Formula	System	Functional	Remark	Result
(101) face of α-cristobalite (SiO<sub>2</sub>) bearing 4.9 single silanols (≡Si–OH) per square nanometre	reaction O-B(NMe2)2* + H2O → O-B(NMe2)(OH)* + HNMe2 (co-reactant's ligand exchange; following O-H* + B(NMe2)3 → O-B(NMe2)2* + HNMe2; the grafted B is bonded to one O of the surface), A<sub>cell</sub> = 1.63 nm²	rev-vdW-DF2//r2SCAN+rVV10	not checked against measurements	reactant E<sub>ad</sub> (negative for exothermic adsorption) -0.74 eV; reaction energy from separated reactants to separated products -0.23 eV; energy of the separated products relative to the separated reactants for the best site identified -0.53 eV; pre-desorption reaction energy E<sub>rxn</sub> (vs. separated reactants) -0.85 eV; volatile by-product desorption energy 0.63 eV
hydroxylated m-HfO<sub>2</sub>(-111) slab carrying 2.3 terminal OH and 2.3 bridging OH groups per square nanometre	reaction O-H* + Si2H6 → O-SiH3* + SiH4 (first ligand exchange), A<sub>cell</sub> = 1.31 nm²	RPBE//r2SCAN+rVV10	not checked against measurements	reactant E<sub>ad</sub> (negative for exothermic adsorption) 0.27 eV; reaction energy from separated reactants to separated products -0.63 eV; energy of the separated products relative to the separated reactants for the best site identified -0.36 eV; pre-desorption reaction energy E<sub>rxn</sub> (vs. separated reactants) -0.46 eV; volatile by-product desorption energy -0.17 eV
(110) surface of GaP, otherwise clean	reaction AsH3(g) + CH3* → AsH2* + CH4(g) (exchange with a surface group; the molecule's H atom bonds to the surface group's C atom, and the rest of the molecule stays on the surface) at a surface Ga atom, H on an adjacent P atom, 1.25 nm² surface cell	RPBE//r2SCAN+rVV10	not checked against measurements	reactant E<sub>ad</sub> (negative for exothermic adsorption) -0.13 eV; reaction energy from separated reactants to separated products -0.82 eV; pre-desorption reaction energy E<sub>rxn</sub> (vs. separated reactants) -0.63 eV; volatile by-product desorption energy -0.18 eV
clean AlN(000-1)-(2×2) with Al adatoms	reaction GaCl3(g) → GaCl2* + Cl* (dissociative adsorption; GaCl2 goes to the N rest atom and Cl to the Al adatom) at an adatom and the nearest rest atom (bare Al and bare N), in-plane supercell area 1.00 nm²	rev-vdW-DF2//r2SCAN+rVV10	not checked against measurements	pre-reaction adsorption energy, negative when bound -4.87 eV
(0001) surface of β-Si<sub>3</sub>N<sub>4</sub> covered with NH<sub>2</sub> (6.0 nm⁻²) and NH (6.0 nm⁻²)	reaction N-SiH3* + N2H4 → N-SiH2(NHNH2)* + H2 (co-reactant's ligand exchange; following N-H* + SiH3(NiPr2) → N-SiH3* + HNiPr2; the grafted Si is bonded to one NH of the surface), A<sub>cell</sub> = 1.50 nm²	rev-vdW-DF2//r2SCAN+rVV10	not checked against measurements	reactant E<sub>ad</sub> (negative for exothermic adsorption) -0.41 eV; reaction energy from separated reactants to separated products -0.44 eV; energy of the separated products relative to the separated reactants for the best site identified -0.63 eV; pre-desorption reaction energy E<sub>rxn</sub> (vs. separated reactants) -0.51 eV; volatile by-product desorption energy 0.07 eV
non-crystalline Al<sub>2</sub>O<sub>3</sub> bearing 7.2 fluorine atoms per nm²	etch step HF(g) → F (on 1 Al) + H (on 1 O), with the surface's O-Al and O-Al parted (HF splitting its H-F bond, starting over Al and O), A<sub>cell</sub> = 1.11 nm²	r2SCAN+rVV10	not checked against measurements; one patch of a glass that a learned potential made; the surface is metastable, as it has a lower form	initial-state adsorption energy E<sub>ad</sub> (negative for binding) -1.01 eV; product energy minus the sum of the isolated reactant energies -1.40 eV
otherwise H-covered Si(001)-2×1	reaction SiF4(g) → SiF3* + F* (dissociative adsorption) at neighbouring atoms of two dimers in one row (bare Si and bare Si), 2.36 nm² cell	ωB97M-V//r2SCAN+rVV10	not checked against measurements	pre-reaction adsorption energy, negative when bound -0.26 eV; reaction energy with the separated reactants as the zero of energy, to the product -2.39 eV
adsorbate-free TiN(100)	reaction Si(OEt)4 → Si(OEt)3* + OEt* (dissociative adsorption), in-plane supercell area 1.16 nm²	rev-vdW-DF2//r2SCAN+rVV10	not checked against measurements	pre-reaction adsorption energy, negative when bound -2.29 eV; reaction energy with the separated reactants as the zero of energy, to the product -1.66 eV